Computed values

formula	case	functional	remark	result
amorphous Ta2O5 with 4.7 OH per nm², carrying the product of Ru(chd)(CO)3 → Ru(chd)(CO)2* + CO	reaction Ru(chd)(CO)2* + H2 → Ru(chd)(CO)(H2)* + CO, 1.27 nm² cell, gas at 10 Pa	transition-state theory on r²SCAN+rVV10	not checked against measurements; one patch of a glass that a learned potential made; the ligand could probably leave far faster unaided; the precursor's own reaction is doubtful; the slab has a lower form; with estimated vibrations	log10(r_net / s⁻¹) per site at 150 °C, competing reactions neglected -17.0; log10(r_net / s⁻¹) per site at 250 °C, competing reactions neglected -13.0; log10(r_net / s⁻¹) per site at 350 °C, competing reactions neglected -10.3; log10(r_net / s⁻¹) per site at 450 °C, competing reactions neglected -8.3
clean rhodium (111) surface	reaction MoF6 → MoF5* + F*, 0.99 nm² surface unit cell, gas-phase pressure of 10 Pa	transition-state theory on optB88-vdW//r²SCAN+rVV10	r2SCAN+rVV10 missed its lab check on sticking probabilities; its electronic state is in doubt; r2SCAN+rVV10's magnetism here may be an artefact; the product can fall back, so it assumes a further step that takes 1 s	log10(r_net / s⁻¹) per site at 150 °C, competing reactions neglected -4.9; log10(r_net / s⁻¹) per site at 250 °C, competing reactions neglected -5.9; log10(r_net / s⁻¹) per site at 350 °C, competing reactions neglected -6.9; log10(r_net / s⁻¹) per site at 450 °C, competing reactions neglected -7.6
clean tungsten (110) surface	reaction SiH3(NiPr2) → SiH2(NiPr2)* + H* (SiH3(NiPr2) = (diisopropylamino)silane) at a full inhibitor layer of aniline (bound by aniline → C6H6N* + ½ H2; 2.7 per nm²), less one molecule per cell,, 1.48 nm² surface unit cell, gas-phase pressure of 10 Pa	transition-state theory on optB88-vdW//r²SCAN+rVV10	not checked against measurements; assumes that the H is carried off; with estimated vibrations	log10(r_net / s⁻¹) per site at 150 °C, competing reactions neglected 4.3; log10(r_net / s⁻¹) per site at 250 °C, competing reactions neglected 4.3; log10(r_net / s⁻¹) per site at 350 °C, competing reactions neglected 4.3
Si(100)-(2×1):Cl with one Cl per dimer atom	reaction Hf(NEtMe)4 → Hf(NEtMe)3* + NEtMe* (opening one of the surface's Si-Si bonds; Hf(NEtMe)4 = tetrakis(ethylmethylamido)hafnium), 1.18 nm² surface unit cell, gas-phase pressure of 10 Pa	transition-state theory on rev-vdW-DF2//r²SCAN+rVV10	this method missed its lab check on sticking probabilities; a higher saddle may lie on the way; a lower path may exist; an electron probably moves on adsorption; crowded by its periodic images; the product can fall back, so it assumes a further step that takes 1 s; with estimated vibrations	log10(r_net / s⁻¹) per site at 150 °C, competing reactions neglected -37.6; log10(r_net / s⁻¹) per site at 250 °C, competing reactions neglected -34.0; log10(r_net / s⁻¹) per site at 350 °C, competing reactions neglected -31.7; log10(r_net / s⁻¹) per site at 450 °C, competing reactions neglected -30.0
OH-terminated amorphous SiO2 (4.1 OH nm⁻²)	reaction O-H* + Mn(iPr-amd)2 → O-Mn(iPr-amd)* + HiPr-amd (Mn(iPr-amd)2 = bis(N,N'-diisopropylacetamidinato)manganese), 1.45 nm² surface unit cell, gas-phase pressure of 10 Pa	transition-state theory on optB88-vdW//r²SCAN+rVV10	r2SCAN+rVV10 missed its lab check on sticking probabilities; an upper limit; no saddle was found; one patch of a glass that a learned potential made; the slab has a lower form	log10(r_net / s⁻¹) per site at 150 °C, competing reactions neglected 4.1; log10(r_net / s⁻¹) per site at 250 °C, competing reactions neglected 4.1; log10(r_net / s⁻¹) per site at 350 °C, competing reactions neglected 4.1; log10(r_net / s⁻¹) per site at 450 °C, competing reactions neglected 4.0
clean ruthenium (0001) surface	reaction Hf(MeCp)2Me2 → C14H19Hf* + H* (by C-H scission; Hf(MeCp)2Me2 = dimethylbis(methylcyclopentadienyl)hafnium) at a full inhibitor layer of (dimethylamino)trimethylsilane (bound by SiMe3(NMe2) → SiC5H14N* + ½ H2; 1.9 per nm²), 1.57 nm² surface unit cell, gas-phase pressure of 10 Pa	transition-state theory on r²SCAN+rVV10	not checked against measurements; assumes that the H is carried off; the inhibitors move aside, over an unknown barrier; with estimated vibrations	log10(r_net / s⁻¹) per site at 150 °C, competing reactions neglected -7.0; log10(r_net / s⁻¹) per site at 250 °C, competing reactions neglected -6.3; log10(r_net / s⁻¹) per site at 350 °C, competing reactions neglected -5.8
bare Mo(110)	reaction Mo(CO)6 → Mo(CO)5* + CO* at a full inhibitor layer of 3-hexyne (bound by hexyne → C6H9* + ½ H2; 3.3 per nm²), 1.54 nm² cell, gas at 10 Pa	transition-state theory on rev-vdW-DF2//r²SCAN+rVV10	not checked against measurements; an unconfirmed saddle; with estimated vibrations	log10(r_net / s⁻¹) per site at 150 °C, competing reactions neglected -22.1; log10(r_net / s⁻¹) per site at 250 °C, competing reactions neglected -18.6; log10(r_net / s⁻¹) per site at 350 °C, competing reactions neglected -16.1
Si0.5Ge0.5(100)-(2×1), with one H on each dimer atom	reaction Si-H* + MoCl5 → Si-MoCl4* + HCl, 1.22 nm² cell, gas at 10 Pa	transition-state theory on HSE06-D3(BJ)//r²SCAN+rVV10	r2SCAN+rVV10 missed its lab check on sticking probabilities; one random arrangement of the alloy; with estimated vibrations	log10(r_net / s⁻¹) per site at 150 °C, competing reactions neglected 4.1; log10(r_net / s⁻¹) per site at 250 °C, competing reactions neglected 3.6; log10(r_net / s⁻¹) per site at 350 °C, competing reactions neglected 3.1; log10(r_net / s⁻¹) per site at 450 °C, competing reactions neglected 2.7
hydroxylated wurtzite ZnO(0001), with 5.6 bridging OH per nm²	reaction Hf(NMe2)4 → Hf(NMe2)3* + NMe2* (Hf(NMe2)4 = tetrakis(dimethylamido)hafnium) at a full inhibitor layer of aniline (bound by aniline + OH* → C6H6N* + H2O; 4.9 per nm²), less one molecule per cell,, 1.44 nm² cell, gas at 10 Pa	transition-state theory on r²SCAN+rVV10	not checked against measurements; from a constrained structure, not a true saddle; the final products' energy is unknown; the polar slab has an unscreened field; with estimated vibrations	log10(r_net / s⁻¹) per site at 150 °C, competing reactions neglected -45.6; log10(r_net / s⁻¹) per site at 250 °C, competing reactions neglected -38.4; log10(r_net / s⁻¹) per site at 350 °C, competing reactions neglected -33.4
Cu(100) surface with a c(2×2) half layer of Cl in fourfold hollows	reaction MoO2Cl2 → MoOCl2* + O*, 1.01 nm² surface unit cell, gas-phase pressure of 10 Pa	transition-state theory on rev-vdW-DF2//r²SCAN+rVV10	this method missed its lab check on sticking probabilities; the product can fall back, so it assumes a further step that takes 1 s; with estimated vibrations	log10(r_net / s⁻¹) per site at 150 °C, competing reactions neglected -34.4; log10(r_net / s⁻¹) per site at 250 °C, competing reactions neglected -30.2; log10(r_net / s⁻¹) per site at 350 °C, competing reactions neglected -27.3; log10(r_net / s⁻¹) per site at 450 °C, competing reactions neglected -25.2
OH-terminated amorphous HfO2 (6.7 OH nm⁻²)	reaction O-[C4H12NSi]* + Hf(NMe2)4 → O-Hf(NMe2)3* + [C4H12NSi]NMe2 (Hf(NMe2)4 = tetrakis(dimethylamido)hafnium) at a full inhibitor layer of bis(dimethylamino)dimethylsilane (bound by SiMe2(NMe2)2 + H* → SiC4H12N* + C2H7N; 1.7 per nm²), 1.19 nm² surface unit cell, gas-phase pressure of 10 Pa	transition-state theory on optB88-vdW//r²SCAN+rVV10	not checked against measurements; a higher saddle may lie on the way; an unconfirmed saddle; one patch of a glass that a learned potential made; other bonds change too; with estimated vibrations	log10(r_net / s⁻¹) per site at 150 °C, competing reactions neglected -14.6; log10(r_net / s⁻¹) per site at 250 °C, competing reactions neglected -13.2; log10(r_net / s⁻¹) per site at 350 °C, competing reactions neglected -12.2
OH-terminated amorphous Al2O3 (7.2 OH nm⁻²)	reaction butanal → butanal* (bound by its C and its O, with one of the surface's OH pulled off it and onto the C in the product's settled form), 1.11 nm² surface unit cell, gas-phase pressure of 10 Pa	transition-state theory on optB88-vdW//r²SCAN+rVV10	r2SCAN+rVV10 missed its lab check on sticking probabilities; includes a surface proton's move; one patch of a glass that a learned potential made; the product can fall back, so it assumes a further step that takes 1 s; the slab has a lower form	log10(r_net / s⁻¹) per site at 150 °C, competing reactions neglected -6.1; log10(r_net / s⁻¹) per site at 250 °C, competing reactions neglected -7.0; log10(r_net / s⁻¹) per site at 350 °C, competing reactions neglected -8.2; log10(r_net / s⁻¹) per site at 450 °C, competing reactions neglected -9.1
model Ru native oxide: disordered RuO2 overlayer on Ru(0001), 3.8 OH per nm²	reaction O-H* + CoCp2 → O-Co(C5H5)* + CpH (CoCp2 = bis(cyclopentadienyl)cobalt), 1.57 nm² surface unit cell, gas-phase pressure of 10 Pa	transition-state theory on optB88-vdW//r²SCAN+rVV10	r2SCAN+rVV10 missed its lab check on sticking probabilities; an upper limit; crowded by its periodic images; its electronic state is in doubt; one patch of a glass that a learned potential made; the adsorbed molecule is an ion	log10(r_net / s⁻¹) per site at 150 °C, competing reactions neglected -9.0; log10(r_net / s⁻¹) per site at 250 °C, competing reactions neglected -4.8; log10(r_net / s⁻¹) per site at 350 °C, competing reactions neglected -1.9; log10(r_net / s⁻¹) per site at 450 °C, competing reactions neglected 0.1
clean (100)-oriented TiN surface	reaction [C5H4N]* + Mo(cht)(CO)3 → [C5H4N]Mo(cht)(CO)2* + CO (Mo(cht)(CO)3 = tricarbonyl(cycloheptatriene)molybdenum) at a full inhibitor layer of pyridine (bound by pyridine → C5H4N* + ½ H2; 4.5 per nm²), 1.78 nm² surface unit cell, gas-phase pressure of 10 Pa	transition-state theory on optB88-vdW//r²SCAN+rVV10	not checked against measurements; from a constrained structure, not a true saddle; its electronic state is in doubt; the final products' energy is unknown; with estimated vibrations	log10(r_net / s⁻¹) per site at 150 °C, competing reactions neglected -63.3; log10(r_net / s⁻¹) per site at 250 °C, competing reactions neglected -51.9; log10(r_net / s⁻¹) per site at 350 °C, competing reactions neglected -44.0
native cobalt oxide, modelled as wurtzite CoO(0001) with 5.7 bridging OH/nm²	reaction O-[C6H11]* + Hf(NMe2)4 → O-Hf(NMe2)3* + [C6H11]NMe2* (Hf(NMe2)4 = tetrakis(dimethylamido)hafnium) at a full inhibitor layer of 3-hexyne (bound by hexyne + H* → C6H11*; 2.8 per nm²), 1.40 nm² surface unit cell, gas-phase pressure of 10 Pa	transition-state theory on r²SCAN+rVV10	not checked against measurements; from a constrained structure, not a true saddle; other bonds change too; the final products' energy is unknown; with estimated vibrations	log10(r_net / s⁻¹) per site at 150 °C, competing reactions neglected -43.7; log10(r_net / s⁻¹) per site at 250 °C, competing reactions neglected -36.4; log10(r_net / s⁻¹) per site at 350 °C, competing reactions neglected -31.4
hydroxylated rutile SnO2(110), with 4.7 terminal OH and 4.7 bridging OH per nm²	reaction O-[C3H9Si]* + HfCl4 → O-HfCl3* + [C3H9Si]Cl at a full inhibitor layer of (dimethylamino)trimethylsilane (bound by SiMe3(NMe2) + H* → SiC3H9* + C2H7N; 2.3 per nm²), less one molecule per cell,, 1.29 nm² cell, gas at 10 Pa	transition-state theory on r²SCAN+rVV10	not checked against measurements; from a constrained structure, not a true saddle; sensitive to the slab's thickness; with estimated vibrations	log10(r_net / s⁻¹) per site at 150 °C, competing reactions neglected -17.2; log10(r_net / s⁻¹) per site at 250 °C, competing reactions neglected -11.4; log10(r_net / s⁻¹) per site at 350 °C, competing reactions neglected -7.5
hydroxylated hexagonal La2O3(0001), with 10.0 OH per nm²	reaction [C4H9S]* + Hf(NMe2)4 → NMe2* + [C4H9S]Hf(NMe2)3 (Hf(NMe2)4 = tetrakis(dimethylamido)hafnium) at a full inhibitor layer of butanethiol (bound by BuSH + OH* → C4H9S* + H2O; 5.8 per nm²), 1.20 nm² cell, gas at 10 Pa	transition-state theory on r²SCAN+rVV10	not checked against measurements; from a constrained structure, not a true saddle; the final products' energy is unknown; the slab has a lower form; the surface has many forms, and lower ones may exist; with estimated vibrations	log10(r_net / s⁻¹) per site at 150 °C, competing reactions neglected -112.2; log10(r_net / s⁻¹) per site at 250 °C, competing reactions neglected -92.3; log10(r_net / s⁻¹) per site at 350 °C, competing reactions neglected -78.8
a-WO3 with 4.1 OH/nm² (W native oxide model)	reaction Ru(tmm)(CO)3 → Ru(tmm)(CO)2* + CO (Ru(tmm)(CO)3 = tricarbonyl(trimethylenemethane)ruthenium) at a full inhibitor layer of 3-hexyne (bound by hexyne + H* → C6H11*; 2.7 per nm²), 1.46 nm² surface unit cell, gas-phase pressure of 10 Pa	transition-state theory on r²SCAN+rVV10	not checked against measurements; from a constrained structure, not a true saddle; one patch of a glass that a learned potential made; with estimated vibrations	log10(r_net / s⁻¹) per site at 150 °C, competing reactions neglected -19.2; log10(r_net / s⁻¹) per site at 250 °C, competing reactions neglected -15.6; log10(r_net / s⁻¹) per site at 350 °C, competing reactions neglected -13.2
pristine NiSi(010) in the Pnma setting, where b is the smallest lattice parameter	reaction [C4H9S]* + Ru(tmm)(CO)3 → [C4H9S]Ru(tmm)(CO)2* + CO (Ru(tmm)(CO)3 = tricarbonyl(trimethylenemethane)ruthenium) at a full inhibitor layer of butanethiol (bound by BuSH → C4H9S* + H*; 4.4 per nm²), 1.13 nm² surface unit cell, gas-phase pressure of 10 Pa	transition-state theory on r²SCAN+rVV10	not checked against measurements; a higher saddle may lie on the way; from a constrained structure, not a true saddle; the slab has a lower form; with estimated vibrations	log10(r_net / s⁻¹) per site at 150 °C, competing reactions neglected -28.8; log10(r_net / s⁻¹) per site at 250 °C, competing reactions neglected -23.8; log10(r_net / s⁻¹) per site at 350 °C, competing reactions neglected -20.4
bare cubic-phase TaN(100) with a distortion	reaction butanal → C4H7O* + H* (by C-H scission, with the H going to the surface's N), 1.54 nm² surface unit cell, gas-phase pressure of 10 Pa	transition-state theory on r²SCAN+rVV10	this method missed its lab check on sticking probabilities; a bond of the adsorbed molecule is much longer than in the gas; its electronic state is in doubt; the ideal slab's distortion is peculiar to this cell; the product can fall back, so it assumes a further step that takes 1 s	log10(r_net / s⁻¹) per site at 150 °C, competing reactions neglected -11.6; log10(r_net / s⁻¹) per site at 250 °C, competing reactions neglected -9.6; log10(r_net / s⁻¹) per site at 350 °C, competing reactions neglected -8.2; log10(r_net / s⁻¹) per site at 450 °C, competing reactions neglected -7.2
amorphous MoO3 with 4.1 OH per nm² (a model of molybdenum's native oxide), carrying the product of O-H* + MoO2Br2 → O-MoO2Br* + HBr	reaction MoO2Br* + H2 → (MoO2Br·H2)* (with its H-H bond parted), 1.46 nm² cell, gas at 10 Pa	transition-state theory on rev-vdW-DF2//r²SCAN+rVV10	not checked against measurements; a structure isn't fully relaxed; one patch of a glass that a learned potential made; the path was followed in a higher electronic state; the precursor's own reaction is doubtful; with estimated vibrations	log10(r_net / s⁻¹) per site at 150 °C, competing reactions neglected -16.9; log10(r_net / s⁻¹) per site at 250 °C, competing reactions neglected -13.2; log10(r_net / s⁻¹) per site at 350 °C, competing reactions neglected -10.7; log10(r_net / s⁻¹) per site at 450 °C, competing reactions neglected -9.0
clean iridium (111) surface	reaction SiC5H14N* → SiC4H12N* + CH* + H* at a full inhibitor layer of (dimethylamino)trimethylsilane (bound by SiMe3(NMe2) → SiC5H14N* + ½ H2; 1.9 per nm²), 1.59 nm² supercell	transition-state theory on rev-vdW-DF2//r²SCAN+rVV10	r2SCAN+rVV10 missed its lab check on layers' densities and losses; faster ways of decomposing weren't searched; other bonds change too; the product can fall back, so it assumes a further step that takes 1 s; the products may lie far above their lowest places; with estimated vibrations	log10(r_net / s⁻¹) per site at 150 °C, competing reactions neglected 8.0; log10(r_net / s⁻¹) per site at 250 °C, competing reactions neglected 8.9; log10(r_net / s⁻¹) per site at 350 °C, competing reactions neglected 8.4; log10(r_net / s⁻¹) per site at 450 °C, competing reactions neglected 7.2